DFT results

formula, symmetry, case, method, remark, result
marcasite-type P₂Ru(110), No. 58, 7.7 Å film, DFT-LDA, doubtful: it includes the strain energy of another functional's geometry, surface energy γ 2.14 J/m²
OSn, -, "substitutional In impurity at the Sn site in a sheet, 25% In", r2SCAN meta-GGA, "doubtful: the average over energy may be far from the value at the Fermi level itself, and can even change the other way", density of states N(E) averaged over approximately EF ± 0.4 eV 0.354 states/eV per atom
BaHf₂O₆Sr, No. 65, -, DFT (PBE), -, cell parameter a 8.341 Å; lattice parameter b 8.341 Å; cell parameter along the c axis 4.168 Å
NiSi₂Ti, No. 31, -, DFT (PBEsol), -, heat of formation -0.64 eV atom⁻¹
Ga₃Se₂Te, -, two-dimensional crystal, DFT (PBE), -, electron affinity (EA) 3.94 eV
Br₄Cs₄HfI₈Zr, No. 12, -, r2SCAN meta-GGA, doubtful, mh* (harmonic average over directions) 0.782 m₀
Cu₃NiZn₄, No. 139, -, PET-OMat-S (machine-learned potential), -, shear modulus (VRH average) 38.43 GPa; polycrystalline Young's modulus (Hill) 104.2 GPa; max. Γ phonon freq. (computed cell) 240.2 1/cm; ν_VRH 0.356; polycrystalline longitudinal elastic wave velocity vl 4.533 km s⁻¹; transverse acoustic velocity vT in polycrystalline form 2.146 km s⁻¹
ordered GaTe₀.₂₅Se₀.₇₅, -, two-dimensional crystal, DFT (PBEsol), -, mean nearest-neighbour (NN) spacing 2.468 Å; z_max − z_min of the atomic positions 4.955 Å; cell parameter a 3.829 Å; lattice parameter b 6.604 Å; mean nearest-neighbour (NN) distance of tellurium for a coordination number of 3 2.623 Å; mean nearest-neighbour (NN) distance of selenium for a coordination number of 3 2.476 Å
C₃Ge₃Si₅Sn, No. 6, -, DFT (PBEsol), -, mass density 4.379 g/cc; mean nearest-neighbour (NN) spacing 2.057 Å; cell parameter a 6.149 Å; lattice parameter b 3.588 Å; cell parameter along the c axis 9.122 Å; conventional-cell β 104.8 degrees
BiSeTeTl(11-20), No. 160, 6.6 Å film, DFT (PBEsol), -, surface energy γ 0.48 J/m²
ordered Sc₀.₇₅In₀.₂₅N, No. 166, "substitutional C impurity at the N site (next to 3 In and 3 Sc), 25% C", DFT (PBEsol), doubtful, total spin moment per cell 0.182 μ_B; highest spin magnetic moment among all atomic sites 0.113 μ_B
B31 MnP(001), -, 5.8 Å film, DFT (PBE), -, surface energy γ 1.96 J/m²
HfSn3O8, P2/m, -, DFT (PBEsol), -, mean nearest-neighbour (NN) distance of tin for a coordination number of 6 2.073 Å
AlAsIn₅P₅, No. 156, "substitutional Ga impurity at the Al site, 1 in 4", DFT (PBEsol), -, cell parameter a 4.132 Å; cell parameter along the c axis 20.25 Å; average distance from the dopant site to its 4 nearest neighbors 2.448 Å; ΔV_atom/V_atom 0.009 %
AlN₃ScY(11-20), No. 156, 6.4 Å film, DFT (PBEsol), -, surface energy γ 2.05 J/m²
Ag₂PS₆Sb, No. 8, -, PBE+D3(BJ), -, heat of formation -0.15 eV atom⁻¹